First-principles data

Task: estimate the HSE06 result for Hg2Zn2S3Te (space group #156).
Answer: calculated band gap 0.00 eV

Q: What does HSE06 give for HgZn2S2Te (space group #156)?
A: The formation energy is -0.58 eV per atom.

Q: What does LDA give for Zn2GeSiAs4 (space group #82) (remark: doubtful)?
A: The mean electron effective mass is 0.16 electron masses.

Q: What does r²SCAN give for WRuIrCo (space group #47)?
A: The electron-phonon coupling constant λ is 0.265 and the electrons' mean free path at 300 K is 13.97 nm.

Q: What does PET-OMat-S (machine-learned potential) give for LiCd2GaSe4 (space group I-4)?
A: The shear modulus (Hill average) is 16.85 GPa, the Young's modulus (Hill average) is 44.26 GPa, the elastic constant C11 is 54.07 GPa, the elastic constant C12 is 33.82 GPa, the elastic constant C13 is 31.59 GPa and the elastic constant C33 is 53.79 GPa.

Task: estimate the PET-OMat-S (machine-learned potential) result for MnGaP2O8 (space group #5) (on the lattice of AlGaP2O8) (remark: without LO-TO splitting).
Answer: highest zone-center phonon frequency 1085 cm⁻¹

Task: estimate the r²SCAN result for CsSbN (space group #12).
Answer: density of states within about 0.4 eV of the Fermi level 0.614 states/eV per atom and highest zone-centre vibration of the computed cell 2040 cm⁻¹

Q: What does PET-OMAD-S (machine-learned potential) give for BeCd3Se2Te2 (space group #35)?
A: The shear modulus (Hill average) is 17.30 GPa, the Young's modulus (Hill average) is 46.47 GPa, the Poisson's ratio (Hill average) is 0.343, the longitudinal speed of sound in a polycrystal is 3.570 km/s, the transverse speed of sound in a polycrystal is 1.745 km/s and the elastic Debye temperature is 192.8 K.